ωB97X-D3(BJ) run on gas-phase reaction of CuI with H₂ giving the oxidative-addition product CuH₂I (remark: a species has a lower, rearranged form; the path may end in a higher isomer of the product; a species is a high-lying triplet, not what would really form) finished: Hirshfeld charge on the Cu in the product = 0.34 e